DFT results

## zinc-blende InAs (F-43m)
r2SCAN+rVV10 results
energy released on reaction with solid magnesium: 0.82 eV per Mg atom
first-step mass gain due to Mg uptake: 19.2 %

## ScTa$_2$C$_3$ (#164)
r2SCAN meta-GGA results
energy released on reaction with solid magnesium: 0.00 eV per Mg atom
first-step mass gain due to Mg uptake: 0.0 %

## Zr$_2$CuGa$_3$ (#8)
r2SCAN meta-GGA results
energy released on reaction with solid magnesium: 0.23 eV per Mg atom
first-step mass gain due to Mg uptake: 3.6 %

## Hf$_2$NiGa$_3$ (#166)
r2SCAN meta-GGA results
remark: the crystal is unstable
energy released on reaction with solid magnesium: 1.34 eV per Mg atom

## Sc$_7$Si$_2$Te$_2$ (#44)
r2SCAN meta-GGA results
remark: the crystal is unstable
energy released on reaction with solid magnesium: 0.03 eV per Mg atom

## Hf2TcIn (Fm-3m)
r2SCAN meta-GGA results
remark: the crystal is unstable
energy released on reaction with solid magnesium: 0.14 eV per Mg atom

## LaCuSb$_2$ (#129)
r2SCAN+rVV10 results
energy released on reaction with solid magnesium: 0.65 eV per Mg atom
first-step mass gain due to Mg uptake: 5.4 %

## Sc$_3$ReO (#12)
r2SCAN meta-GGA results
remark: the crystal is unstable
energy released on reaction with solid magnesium: 0.32 eV per Mg atom